Relaxed structures from a DFT study of interstitial S at the 1/2⟨110⟩ 60° dislocation in Au (Fm-3m)

They can include metastable forms and reference structures, such as a clean host or a free molecule. Learned potentials proposed many of the starting structures, and made any amorphous part.

The defect in the dipole's cell (Au630S), relaxed in PBEsol with the first 432 atoms held:
631
Lattice="43.9403 0 -0.7218 1.2405 28.2963 0.7132 0 0 8.6613" pbc="T T T"
Au 20.598 1.246 -0.286
Au 22.343 3.484 -0.265
Au 42.462 10.467 -0.264
Au 44.093 12.923 -0.321
Au 29.203 5.614 -0.243
Au 34.266 5.583 -0.192
Au 24.117 5.735 -0.234
Au 30.933 7.942 -0.177
Au 25.957 8.037 -0.189
Au 40.888 8.031 -0.162
Au 37.557 10.347 -0.157
Au 39.33 5.637 -0.109
Au 35.922 7.942 -0.146
Au 32.637 10.303 -0.128
Au 27.719 10.375 -0.126
Au 42.842 3.41 -0.025
Au 24.541 12.894 -0.036
Au 21.354 15.452 0.074
Au 23.052 17.79 0.144
Au 19.93 20.302 0.224
Au 3.418 10.666 0.269
Au 21.758 22.606 0.272
Au 1.867 8.208 0.388
Au 1.799 15.387 0.369
Au 20.11 27.293 0.397
Au 0.494 5.775 0.713
Au 2.457 1.239 0.805
Au 4.097 3.591 0.917
Au 23.183 1.144 1.118
Au 7.662 1.351 1.085
Au 18.012 1.334 1.193
Au 12.848 1.4 1.218
Au 24.919 3.391 1.15
Au 19.751 3.582 1.217
Au 31.735 5.588 1.218
Au 26.666 5.664 1.198
Au 21.545 5.822 1.233
Au 5.761 5.899 1.224
Au 43.357 8.107 1.224
Au 40.011 10.398 1.245
Au 41.647 12.837 1.196
Au 43.294 15.285 1.17
Au 9.334 3.659 1.262
Au 14.542 3.7 1.284
Au 36.798 5.597 1.295
Au 16.305 5.97 1.303
Au 33.429 7.931 1.283
Au 28.44 7.978 1.257
Au 38.409 7.977 1.301
Au 23.492 8.119 1.263
Au 18.646 8.322 1.307
Au 30.175 10.324 1.317
Au 35.1 10.313 1.308
Au 25.274 10.454 1.323
Au 43.805 1.14 1.448
Au 40.27 3.332 1.357
Au 41.872 5.698 1.374
Au 11.007 5.981 1.366
Au 9.122 8.33 1.445
Au 13.89 8.419 1.369
Au 20.42 10.669 1.357
Au 15.572 10.831 1.417
Au 26.977 12.796 1.392
Au 22.11 13.006 1.426
Au 10.721 10.801 1.496
Au 12.356 13.234 1.533
Au 17.24 13.196 1.471
Au 23.786 15.341 1.499
Au 18.917 15.545 1.533
Au 4.005 22.616 1.545
Au 2.067 27.171 1.468
Au 5.866 10.718 1.619
Au 7.485 13.149 1.627
Au 9.132 15.587 1.625
Au 14.023 15.634 1.564
Au 20.619 17.889 1.6
Au 10.79 18.008 1.618
Au 15.715 18.008 1.606
Au 7.477 20.34 1.625
Au 12.456 20.394 1.639
Au 9.081 22.722 1.625
Au 5.604 24.982 1.56
Au 7.237 27.334 1.633
Au 4.296 8.295 1.67
Au 4.246 15.476 1.737
Au 5.88 17.917 1.686
Au 2.531 20.204 1.712
Au 22.399 20.224 1.661
Au 17.445 20.357 1.665
Au 14.144 22.739 1.703
Au 19.211 22.674 1.725
Au 10.732 25.063 1.705
Au 0.971 10.565 1.813
Au 2.598 13.026 1.765
Au 0.98 17.745 1.847
Au 20.953 24.951 1.775
Au 15.841 25.058 1.786
Au 22.688 27.201 1.808
Au 12.407 27.382 1.825
Au 17.54 27.356 1.858
Au 1.488 3.501 2.22
Au 3.093 5.848 2.314
Au 5.052 1.319 2.366
Au 20.598 1.246 2.601
Au 10.262 1.38 2.627
Au 22.343 3.484 2.622
Au 6.723 3.623 2.591
Au 29.203 5.614 2.644
Au 42.462 10.467 2.623
Au 44.093 12.923 2.566
Au 15.429 1.388 2.66
Au 11.938 3.695 2.737
Au 17.148 3.66 2.698
Au 34.266 5.583 2.695
Au 24.117 5.735 2.653
Au 18.942 5.908 2.709
Au 30.933 7.942 2.711
Au 35.922 7.942 2.741
Au 25.957 8.037 2.698
Au 40.888 8.031 2.725
Au 21.054 8.219 2.725
Au 37.557 10.347 2.73
Au 39.33 5.637 2.779
Au 8.383 5.939 2.796
Au 13.651 5.997 2.784
Au 11.514 8.386 2.846
Au 16.263 8.397 2.781
Au 32.637 10.303 2.759
Au 27.719 10.375 2.761
Au 22.843 10.556 2.78
Au 17.998 10.77 2.828
Au 42.842 3.41 2.863
Au 13.146 10.839 2.897
Au 24.541 12.894 2.851
Au 19.678 13.114 2.891
Au 14.798 13.238 2.943
Au 1.439 22.538 2.922
Au 3.031 24.902 2.941
Au 6.713 8.3 2.967
Au 8.297 10.752 2.992
Au 9.92 13.196 3.019
Au 21.354 15.452 2.961
Au 11.576 15.624 3.033
Au 16.472 15.608 2.99
Au 23.052 17.79 3.031
Au 18.173 17.963 3.049
Au 6.548 22.679 3.028
Au 4.653 27.264 2.984
Au 5.044 13.1 3.134
Au 6.69 15.538 3.118
Au 8.333 17.971 3.086
Au 13.252 18.023 3.052
Au 4.998 20.283 3.091
Au 19.93 20.302 3.111
Au 9.963 20.378 3.069
Au 14.952 20.387 3.098
Au 11.613 22.74 3.112
Au 8.168 25.039 3.072
Au 3.418 10.666 3.156
Au 3.428 17.845 3.199
Au 21.758 22.606 3.159
Au 16.676 22.719 3.165
Au 18.393 25.019 3.232
Au 13.289 25.069 3.204
Au 9.827 27.364 3.191
Au 1.867 8.208 3.275
Au 1.799 15.387 3.256
Au 20.11 27.293 3.284
Au 14.975 27.384 3.3
Au 0.494 5.775 3.6
Au 2.457 1.239 3.692
Au 4.097 3.591 3.804
Au 23.183 1.144 4.005
Au 7.662 1.351 3.972
Au 24.919 3.391 4.037
Au 18.012 1.334 4.08
Au 12.848 1.4 4.105
Au 19.751 3.582 4.104
Au 9.334 3.659 4.149
Au 31.735 5.588 4.105
Au 26.666 5.664 4.085
Au 21.545 5.822 4.12
Au 5.761 5.899 4.111
Au 28.44 7.978 4.144
Au 43.357 8.107 4.111
Au 40.011 10.398 4.132
Au 41.647 12.837 4.083
Au 43.294 15.285 4.057
Au 40.27 3.332 4.244
Au 14.542 3.7 4.171
Au 36.798 5.597 4.182
Au 16.305 5.97 4.191
Au 33.429 7.931 4.17
Au 38.409 7.977 4.188
Au 23.492 8.119 4.15
Au 18.646 8.322 4.194
Au 30.175 10.324 4.204
Au 35.1 10.313 4.195
Au 25.274 10.454 4.21
Au 20.42 10.669 4.245
Au 43.805 1.14 4.335
Au 41.872 5.698 4.261
Au 11.007 5.981 4.253
Au 9.122 8.33 4.332
Au 13.89 8.419 4.257
Au 15.572 10.831 4.304
Au 26.977 12.796 4.279
Au 22.11 13.006 4.313
Au 10.721 10.801 4.383
Au 12.356 13.234 4.42
Au 17.24 13.196 4.358
Au 23.786 15.341 4.386
Au 18.917 15.545 4.42
Au 4.005 22.616 4.433
Au 5.604 24.982 4.447
Au 2.067 27.171 4.355
Au 5.866 10.718 4.506
Au 7.485 13.149 4.514
Au 9.132 15.587 4.512
Au 14.023 15.634 4.451
Au 20.619 17.889 4.487
Au 10.79 18.008 4.505
Au 15.715 18.008 4.493
Au 22.399 20.224 4.548
Au 7.477 20.34 4.512
Au 12.456 20.394 4.526
Au 9.081 22.722 4.512
Au 7.237 27.334 4.52
Au 4.296 8.295 4.557
Au 4.246 15.476 4.624
Au 5.88 17.917 4.573
Au 2.531 20.204 4.599
Au 17.445 20.357 4.552
Au 14.144 22.739 4.59
Au 19.211 22.674 4.612
Au 10.732 25.063 4.592
Au 0.971 10.565 4.7
Au 2.598 13.026 4.652
Au 0.98 17.745 4.734
Au 20.953 24.951 4.662
Au 15.841 25.058 4.673
Au 22.688 27.201 4.695
Au 12.407 27.382 4.712
Au 17.54 27.356 4.746
Au 1.488 3.501 5.107
Au 3.093 5.848 5.201
Au 5.052 1.319 5.253
Au 20.598 1.246 5.488
Au 10.262 1.38 5.514
Au 15.429 1.388 5.547
Au 22.343 3.484 5.51
Au 6.723 3.623 5.478
Au 29.203 5.614 5.531
Au 24.117 5.735 5.54
Au 42.462 10.467 5.51
Au 44.093 12.923 5.453
Au 11.938 3.695 5.624
Au 17.148 3.66 5.586
Au 34.266 5.583 5.582
Au 18.942 5.908 5.596
Au 30.933 7.942 5.598
Au 35.922 7.942 5.628
Au 25.957 8.037 5.586
Au 40.888 8.031 5.612
Au 21.054 8.219 5.612
Au 32.637 10.303 5.647
Au 37.557 10.347 5.617
Au 27.719 10.375 5.648
Au 39.33 5.637 5.666
Au 8.383 5.94 5.683
Au 13.651 5.997 5.671
Au 11.514 8.386 5.733
Au 16.263 8.397 5.668
Au 22.843 10.556 5.667
Au 17.998 10.77 5.715
Au 24.541 12.894 5.738
Au 42.842 3.41 5.75
Au 13.145 10.839 5.784
Au 19.678 13.114 5.778
Au 14.798 13.238 5.83
Au 21.354 15.452 5.848
Au 1.439 22.538 5.809
Au 3.031 24.902 5.828
Au 6.713 8.3 5.855
Au 8.297 10.752 5.879
Au 9.92 13.196 5.906
Au 11.576 15.624 5.92
Au 16.472 15.608 5.877
Au 23.052 17.79 5.918
Au 13.252 18.023 5.939
Au 18.173 17.963 5.936
Au 6.548 22.679 5.916
Au 4.653 27.264 5.871
Au 3.418 10.666 6.043
Au 5.044 13.1 6.021
Au 6.69 15.538 6.005
Au 8.333 17.971 5.973
Au 4.998 20.283 5.978
Au 19.93 20.302 5.998
Au 9.963 20.378 5.956
Au 14.952 20.387 5.985
Au 21.758 22.606 6.046
Au 11.613 22.74 5.999
Au 8.168 25.039 5.959
Au 1.799 15.387 6.143
Au 3.428 17.845 6.086
Au 16.676 22.719 6.052
Au 18.393 25.019 6.119
Au 13.289 25.069 6.091
Au 9.827 27.364 6.078
Au 1.867 8.208 6.162
Au 20.11 27.293 6.171
Au 14.975 27.384 6.187
Au 0.494 5.775 6.487
Au 2.457 1.239 6.579
Au 4.097 3.591 6.692
Au 23.183 1.144 6.893
Au 7.662 1.351 6.859
Au 24.919 3.391 6.925
Au 43.294 15.285 6.944
Au 18.012 1.334 6.968
Au 12.848 1.4 6.992
Au 19.751 3.582 6.991
Au 9.334 3.659 7.037
Au 31.735 5.588 6.992
Au 26.666 5.664 6.973
Au 21.545 5.822 7.007
Au 5.761 5.899 6.998
Au 28.44 7.978 7.031
Au 23.492 8.119 7.038
Au 43.357 8.107 6.999
Au 40.011 10.398 7.019
Au 41.647 12.837 6.971
Au 40.27 3.332 7.131
Au 14.542 3.7 7.058
Au 36.798 5.597 7.069
Au 41.872 5.698 7.149
Au 11.007 5.981 7.14
Au 16.305 5.97 7.078
Au 33.429 7.931 7.057
Au 38.409 7.977 7.075
Au 18.646 8.322 7.081
Au 13.89 8.419 7.144
Au 30.175 10.324 7.091
Au 35.1 10.313 7.083
Au 25.274 10.454 7.098
Au 20.42 10.669 7.131
Au 43.805 1.14 7.223
Au 9.122 8.33 7.219
Au 15.572 10.831 7.191
Au 26.977 12.796 7.167
Au 22.11 13.006 7.2
Au 17.24 13.196 7.245
Au 2.067 27.171 7.242
Au 10.721 10.801 7.27
Au 12.356 13.234 7.307
Au 23.786 15.341 7.274
Au 18.917 15.545 7.307
Au 14.023 15.634 7.338
Au 4.005 22.616 7.32
Au 5.604 24.982 7.334
Au 4.296 8.295 7.444
Au 5.866 10.718 7.393
Au 7.485 13.149 7.402
Au 9.132 15.587 7.399
Au 20.619 17.889 7.374
Au 10.79 18.008 7.392
Au 15.715 18.008 7.38
Au 22.399 20.224 7.435
Au 7.477 20.34 7.399
Au 12.456 20.394 7.413
Au 17.445 20.357 7.439
Au 9.081 22.722 7.399
Au 7.237 27.334 7.407
Au 2.598 13.026 7.539
Au 4.246 15.476 7.511
Au 5.88 17.917 7.461
Au 2.531 20.204 7.486
Au 14.144 22.739 7.477
Au 19.211 22.674 7.499
Au 20.953 24.951 7.549
Au 10.732 25.063 7.479
Au 0.971 10.565 7.586
Au 0.98 17.745 7.621
Au 15.841 25.058 7.56
Au 22.688 27.201 7.582
Au 12.407 27.382 7.599
Au 17.54 27.356 7.633
Au 1.488 3.502 7.994
Au 5.052 1.319 8.14
Au 3.093 5.848 8.088
Au 10.262 1.38 8.401
Au 15.429 1.388 8.434
Au 6.723 3.623 8.365
Au 11.938 3.695 8.511
Au 17.148 3.66 8.472
Au 18.942 5.908 8.483
Au 21.054 8.219 8.499
Au 8.383 5.939 8.569
Au 13.651 5.997 8.558
Au 11.514 8.386 8.62
Au 16.263 8.397 8.555
Au 22.843 10.556 8.554
Au 17.998 10.77 8.602
Au 6.713 8.3 8.741
Au 13.146 10.839 8.671
Au 19.678 13.114 8.665
Au 14.798 13.238 8.717
Au 1.439 22.538 8.695
Au 3.031 24.902 8.715
Au 8.297 10.752 8.766
Au 9.92 13.196 8.793
Au 11.576 15.624 8.807
Au 16.472 15.608 8.764
Au 13.252 18.023 8.826
Au 18.173 17.963 8.823
Au 9.963 20.378 8.843
Au 6.548 22.679 8.802
Au 8.168 25.039 8.846
Au 4.653 27.264 8.757
Au 5.044 13.1 8.908
Au 6.69 15.538 8.892
Au 8.333 17.971 8.86
Au 4.998 20.283 8.865
Au 14.952 20.387 8.872
Au 11.613 22.74 8.886
Au 16.676 22.719 8.939
Au 3.428 17.845 8.973
Au 18.393 25.019 9.006
Au 13.289 25.069 8.977
Au 9.827 27.364 8.965
Au 14.975 27.384 9.074
Au 30.915 0.949 -0.324
Au 25.765 1.072 -0.35
Au 27.489 3.33 -0.298
Au 36.034 0.931 -0.188
Au 32.604 3.246 -0.237
Au 39.205 12.766 -0.188
Au 40.854 15.197 -0.208
Au 42.484 17.637 -0.239
Au 41.212 1.067 -0.056
Au 37.697 3.282 -0.134
Au 29.416 12.723 -0.064
Au 34.312 12.679 -0.102
Au 35.979 15.077 -0.095
Au 37.62 17.517 -0.079
Au 39.21 19.956 -0.116
Au 31.089 15.078 -0.014
Au 26.216 15.229 0.035
Au 32.765 17.439 0.029
Au 27.907 17.57 0.096
Au 34.427 19.827 0.057
Au 29.66 19.932 0.152
Au 24.833 20.108 0.201
Au 31.717 22.294 0.162
Au 26.731 22.433 0.242
Au 33.869 24.587 0.224
Au 28.65 24.732 0.26
Au 23.513 24.879 0.31
Au 30.432 26.979 0.295
Au 25.267 27.124 0.335
Au 37.83 22.385 0.403
Au 35.61 26.865 0.441
Au 39.242 24.739 0.514
Au 42.851 22.474 0.632
Au 40.823 27.044 0.61
Au 44.407 24.833 0.699
Au 28.339 1.006 1.089
Au 33.473 0.895 1.184
Au 30.049 3.28 1.161
Au 41.622 20.002 1.198
Au 38.589 0.981 1.32
Au 35.141 3.244 1.252
Au 36.762 12.715 1.306
Au 38.416 15.134 1.298
Au 40.051 17.559 1.284
Au 31.862 12.685 1.364
Au 33.534 15.058 1.394
Au 35.206 17.451 1.42
Au 36.802 19.994 1.44
Au 28.65 15.141 1.455
Au 30.334 17.499 1.505
Au 25.481 17.669 1.566
Au 32.061 19.89 1.558
Au 27.254 20.012 1.619
Au 34.092 22.227 1.62
Au 29.223 22.363 1.657
Au 24.251 22.523 1.701
Au 31.232 24.651 1.672
Au 26.069 24.8 1.73
Au 36.383 24.428 1.839
Au 33.004 26.904 1.77
Au 27.845 27.049 1.751
Au 40.334 22.421 1.908
Au 41.845 24.781 2.045
Au 38.131 26.894 1.959
Au 43.43 27.107 2.121
Au 25.765 1.071 2.539
Au 44.03 20.099 2.531
Au 30.905 0.957 2.556
Au 32.601 3.248 2.643
Au 27.488 3.33 2.59
Au 36.019 0.917 2.688
Au 37.694 3.278 2.746
Au 39.206 12.765 2.702
Au 40.855 15.197 2.681
Au 42.484 17.641 2.651
Au 41.217 1.07 2.825
Au 29.415 12.724 2.821
Au 34.312 12.682 2.783
Au 35.98 15.081 2.797
Au 37.619 17.529 2.796
Au 39.224 19.936 2.758
Au 31.088 15.083 2.869
Au 26.216 15.23 2.921
Au 32.764 17.447 2.907
Au 27.907 17.571 2.98
Au 34.446 19.839 2.961
Au 29.657 19.932 3.03
Au 24.832 20.108 3.084
Au 31.721 22.298 3.101
Au 26.727 22.432 3.119
Au 28.644 24.729 3.141
Au 37.865 22.365 3.187
Au 33.794 24.56 3.169
Au 23.513 24.878 3.201
Au 30.426 26.976 3.18
Au 25.266 27.123 3.224
Au 35.573 26.841 3.301
Au 39.263 24.738 3.379
Au 42.832 22.477 3.524
Au 40.836 27.049 3.483
Au 44.408 24.83 3.589
Au 28.343 1.003 3.977
Au 33.478 0.925 4.062
Au 30.05 3.281 4.051
Au 35.145 3.254 4.133
Au 41.614 20.013 4.094
Au 35.347 22.34 4.091
Au 38.633 1.009 4.204
Au 31.861 12.683 4.249
Au 36.762 12.712 4.193
Au 38.414 15.145 4.186
Au 40.049 17.568 4.175
Au 28.646 15.134 4.34
Au 33.533 15.055 4.28
Au 35.201 17.448 4.302
Au 36.831 19.938 4.323
Au 30.322 17.476 4.39
Au 32.042 19.835 4.422
Au 25.48 17.67 4.453
Au 27.244 20.006 4.504
Au 29.176 22.349 4.516
Au 24.252 22.521 4.589
Au 31.242 24.662 4.58
Au 26.082 24.797 4.618
Au 27.85 27.046 4.641
Au 33.004 26.95 4.641
Au 36.659 24.679 4.722
Au 40.293 22.43 4.824
Au 38.25 26.985 4.842
Au 41.836 24.778 4.934
Au 43.433 27.104 5.008
Au 30.917 0.958 5.449
Au 25.766 1.072 5.425
Au 44.031 20.097 5.416
Au 27.49 3.33 5.476
Au 32.606 3.252 5.535
Au 42.484 17.641 5.536
Au 36.061 0.97 5.577
Au 37.706 3.295 5.636
Au 39.206 12.767 5.587
Au 40.854 15.202 5.568
Au 41.227 1.069 5.715
Au 29.416 12.722 5.709
Au 34.312 12.678 5.67
Au 35.978 15.08 5.68
Au 37.62 17.53 5.687
Au 39.216 19.979 5.665
Au 31.088 15.072 5.758
Au 26.215 15.229 5.809
Au 32.75 17.428 5.798
Au 34.423 19.779 5.829
Au 27.902 17.567 5.869
Au 29.643 19.904 5.92
Au 24.831 20.107 5.974
Au 31.51 22.222 5.961
S 33.909 22.318 6.016
Au 26.734 22.43 6.011
Au 28.661 24.72 6.033
Au 33.97 24.752 6.032
Au 37.688 22.378 6.089
Au 23.517 24.878 6.086
Au 30.436 26.98 6.073
Au 25.269 27.123 6.11
Au 35.667 26.961 6.194
Au 39.25 24.715 6.275
Au 42.84 22.475 6.41
Au 40.848 27.042 6.377
Au 44.403 24.83 6.475
Au 28.344 1.006 6.862
Au 30.053 3.279 6.939
Au 33.492 0.925 6.964
Au 35.15 3.257 7.029
Au 41.618 20.009 6.979
Au 38.635 1.014 7.096
Au 31.861 12.68 7.138
Au 36.763 12.712 7.078
Au 38.414 15.144 7.069
Au 40.047 17.571 7.06
Au 33.532 15.047 7.167
Au 28.646 15.134 7.229
Au 35.197 17.437 7.197
Au 36.819 19.907 7.202
Au 30.323 17.472 7.283
Au 25.48 17.669 7.342
Au 32.039 19.825 7.344
Au 27.247 20.007 7.396
Au 31.272 24.666 7.445
Au 29.18 22.356 7.46
Au 24.253 22.522 7.473
Au 26.083 24.797 7.503
Au 27.85 27.048 7.524
Au 36.669 24.703 7.625
Au 33.032 26.946 7.559
Au 40.297 22.422 7.682
Au 38.257 26.997 7.735
Au 41.83 24.774 7.824
Au 35.432 22.293 7.878
Au 43.427 27.103 7.898
Au 44.035 20.094 8.302
